Simulation summary

Formula & Symmetry & Case & Method & Remark & Result \\
\hline
Si₆Ge₃CSn₂ & P1 & - & PET-OMat-S (machine-learned potential) & - & formation energy 0.2 eV per atom \\
Co-Ni compound CoNi₂ & P-3m1 & (0001) slab, 12.0 Å thick & EAM (force field) & - & surface energy 2.8 J/m² \\
Mn-Fe-Ni compound MnFeNi & P3m1 & (11-20) slab, 4.9 Å thick & PBEsol & doubtful & mean distance to the nearest neighbour 2.283 Å; distance between the film's outermost nuclei 3.493 Å; shortest distance between two atoms 2.250 Å \\
In2AlPAs2 & P3m1 & - & PBE & - & bulk modulus 59 GPa \\